[PET-OMat-S (machine-learned potential)] InGa3PSb3 (space group P3m1), under uniaxial strain of +2% in the [0001] direction: ΔE vs. the undeformed cell = 2.897 meV per atom, σ (uniaxial, tension positive) = 1.609 GPa
[OFR2] TiTa2Nb3 (space group P4/mmm), under uniaxial strain of +3% in the [110] direction: density of states within about 0.2 eV of the Fermi energy = 1.645 states/eV per atom, ΔE vs. the undeformed cell = 4.527 meV per atom, σ (uniaxial, tension positive) = 2.791 GPa
[MACE-MPA-0 (machine-learned potential)] Sb2GeO5 (space group Cmc2_1) (remark: without LO-TO splitting): highest optical phonon frequency at Γ = 796 cm⁻¹
[GGA-PBEsol] Ba4BiAsO8 (space group Cmmm), lattice parameters set to Ba4BiSbO8 values (remark: without LO-TO splitting): highest optical phonon frequency at Γ = 580 cm⁻¹
[GW (G₀W₀@PBE)] KNa2Sb (space group Fm-3m), -1.6% (001) biaxial strain: theoretical minimum direct band gap = 1.658 eV [experiment: KNa2Sb (cubic, Fm-3m): band gap 1.0 eV (p-type photocathode)]
[DFT-LDA] Pb4Se3Te (space group C2/m) (remark: doubtful: it includes the strain energy of another functional's geometry): formation energy = -0.45 eV per atom
[PBEsol+D3] Ca2ZnGa (space group Fm-3m): formation energy = -0.37 eV per atom
[DFT-LDA] SrAgO2 (space group P4/mmm): volume = 14.1 Å^3/atom
[GGA-PBEsol] YNiSiN (space group P4/nmm) (remark: without LO-TO splitting): highest optical phonon frequency at Γ = 821 cm⁻¹
[GGA-PBEsol] InAlWO6 (space group P-31c), +3% (0001) biaxial strain (remark: without LO-TO splitting): highest optical phonon frequency at Γ = 779 cm⁻¹
[r²SCAN] Sc2Ge (space group P4/nmm): ρ × λ parallel to the c axis = 35.79 10⁻¹⁶ Ω m²
[r²SCAN] ScPdSn (space group F-43m), lattice parameters set to ScNiSn values: intrinsic resistivity at 300 K = 24.6 uOhm cm
[GGA-PBEsol] BaCa3ZnAg (space group Imm2): density of states within about 0.4 eV of the Fermi energy = 0.871 states/eV per atom, isotropic shear modulus μ (Hill approximation) = 13.85 GPa, Hill-averaged Young's modulus = 34.87 GPa, highest zone-center phonon frequency of the computed cell = 181.3 cm⁻¹, ΔH_mix relative to BaCa3Zn2 (P4mm) and BaCa3Ag2 (P4mm) = 4.788 meV per atom, ν_VRH = 0.259
[GGA-PBEsol] In2SSeTe (space group Cm) (remark: without LO-TO splitting): highest optical phonon frequency at Γ = 282 cm⁻¹
[r2SCAN+rVV10] V2PdN (space group R-3m): density of states within about 0.2 eV of the Fermi energy = 0.820 states/eV per atom, mean magnitude of the group velocity on the Fermi surface = 3.411 10⁵ m/s
[r²SCAN] V3Ir5 (space group Amm2): density of states within about 0.2 eV of the Fermi energy = 0.739 states/eV per atom
[MS-PBEl] SrAgP (space group P-6m2): density of states within about 0.2 eV of the Fermi energy = 0.159 states/eV per atom, mean magnitude of the group velocity on the Fermi surface = 3.322 10⁵ m/s
[rVV10] CuZnSb (space group Cmcm), lattice parameters set to CuZnBi values: lowest optical phonon frequency at Γ (imaginary shown as negative) = 48.93 cm⁻¹
[GGA-PBEsol] Cs2SnCl3I (space group I4mm): direction-averaged hole mass mh (harmonic mean) = 0.208 m_e, isotropic shear modulus μ (Hill approximation) = 5.91 GPa, Hill-averaged Young's modulus = 15.65 GPa, single-crystal elastic constant C11 = 39.50 GPa, single-crystal elastic constant C12 = 6.98 GPa
[WC] KTl2AlF6 (space group Fm-3m): lowest optical phonon frequency at Γ (imaginary shown as negative) = -65.07 cm⁻¹
[DFT-LDA] Ti4CuAl3 (space group P4/mmm): density of states within about 0.2 eV of the Fermi energy = 0.834 states/eV per atom
[r²SCAN] GaAl3As4 (space group Cm): calculated density = 4.089 g/cm3, mean nearest-neighbour (NN) spacing = 2.454 Å, unit cell dimension a = 14.89 Å, unit-cell edge length b = 4.006 Å, length of lattice vector c = 6.929 Å, conventional unit cell angle β = 117.7 deg
[SOGGA11] W2SiP (space group P4mm): volume = 14.4 Å^3/atom
[optPBE-vdW] Hg3Cd2Se5 (space group R3m): volume = 30.9 Å^3/atom